CuAl2S4 in Fd-3m
functional: r2SCAN
rise of the highest Raman-active line for 1% of linear compression: 15.7 cm⁻¹

tetragonal LaNb₂Ge₂ in I4/mmm
functional: r2SCAN
rise of the highest Raman-active line for 1% of linear compression: 11.6 cm⁻¹

orthorhombic MoAlGe in Fdd2
functional: r2SCAN
rise of the highest Raman-active line for 1% of linear compression: 17.0 cm⁻¹

Tm5Rh4Ge10 in P4/mbm
functional: r2SCAN
rise of the highest Raman-active line for 1% of linear compression: 18.3 cm⁻¹

tetragonal ZrNi₂Si₂ in I4/mmm
functional: r2SCAN
rise of the highest Raman-active line for 1% of linear compression: 27.9 cm⁻¹

NiIr3Si2 in P21/m
functional: r2SCAN
rise of the highest Raman-active line for 1% of linear compression: 15.0 cm⁻¹

tetragonal Ca₃ScSi₈ in P-4m2
functional: r2SCAN
rise of the highest Raman-active line for 1% of linear compression: 15.8 cm⁻¹

monoclinic WGeAs in C2/m
functional: r2SCAN
rise of the highest Raman-active line for 1% of linear compression: 12.6 cm⁻¹

trigonal YAl₂Ge₂ in P-3m1
functional: r2SCAN
rise of the highest Raman-active line for 1% of linear compression: 13.9 cm⁻¹

tetragonal CuCd₂InS₄ in I-42m
functional: r2SCAN+rVV10
rise of the highest Raman-active line for 1% of linear compression: 11.7 cm⁻¹

orthorhombic BaIn₂Sb₄ in Pnma
functional: r2SCAN+rVV10
rise of the highest Raman-active line for 1% of linear compression: 4.41 cm⁻¹

monoclinic Cu₂HgSiTe₃S in Cm
functional: r2SCAN+rVV10
rise of the highest Raman-active line for 1% of linear compression: 12.9 cm⁻¹

tetragonal AlGe₂Bi in I-42d
functional: r2SCAN+rVV10
rise of the highest Raman-active line for 1% of linear compression: 15.9 cm⁻¹

tetragonal HfNi₂Si₃ in I4/mmm
functional: r2SCAN
rise of the highest Raman-active line for 1% of linear compression: 33.9 cm⁻¹

rhombohedral AlGeTe in R-3m
functional: r2SCAN+rVV10
rise of the highest Raman-active line for 1% of linear compression: 6.04 cm⁻¹

ThCr2Si2-type SrCo2Si2 in I4/mmm
functional: r2SCAN
rise of the highest Raman-active line for 1% of linear compression: 6.41 cm⁻¹

Sr3Cu4Ge4 in Immm
functional: r2SCAN
rise of the highest Raman-active line for 1% of linear compression: 11.8 cm⁻¹

cubic PtZnGe in F-43m
functional: r2SCAN
rise of the highest Raman-active line for 1% of linear compression: 12.97 cm⁻¹

tetragonal WGe₂ in I4/mmm
functional: r2SCAN
rise of the highest Raman-active line for 1% of linear compression: 12.1 cm⁻¹

monoclinic HgAu₂SnTeS₃ in Cm
functional: r2SCAN+rVV10
rise of the highest Raman-active line for 1% of linear compression: 3.77 cm⁻¹

tetragonal Y₂Ni₄AlSi₃ in P-4m2
functional: r2SCAN
rise of the highest Raman-active line for 1% of linear compression: 21.3 cm⁻¹

FeSi-type CoSi
functional: r2SCAN
rise of the highest Raman-active line for 1% of linear compression: 22.2 cm⁻¹

tetragonal BaNi₂Si₂ in I4/mmm
functional: r2SCAN
rise of the highest Raman-active line for 1% of linear compression: 8.63 cm⁻¹

orthorhombic W₂Si in Fddd
functional: r2SCAN
rise of the highest Raman-active line for 1% of linear compression: 25.5 cm⁻¹

InGe2Bi in I-42d
functional: r2SCAN+rVV10
rise of the highest Raman-active line for 1% of linear compression: 10.1 cm⁻¹

tetragonal Cu₂MgGeTe₄ in I-4
functional: r2SCAN
rise of the highest Raman-active line for 1% of linear compression: 12.8 cm⁻¹

tetragonal Ga₂SiTe in I-42d
functional: r2SCAN+rVV10
rise of the highest Raman-active line for 1% of linear compression: 13.3 cm⁻¹

tetragonal ErRh₂Si₂ in I4/mmm
functional: r2SCAN
rise of the highest Raman-active line for 1% of linear compression: 34.3 cm⁻¹